When an unsupported 2-cation-layer (111) slab cleaved from ferroelectric o-Hf₀.₅Zr₀.₅O₂ (Pca21) (polar axis ∥ c, alternating Hf/Zr planes, relaxed in-plane cell, as-cut areas, clean, +/− faces from as-cut P) is calculated with LDA on r²SCAN+rVV10 geometries (remark: not checked against measurements), the energy of the crystal that it was cut from relative to the bulk monoclinic (P21/c) phase is 43.3 meV per cation.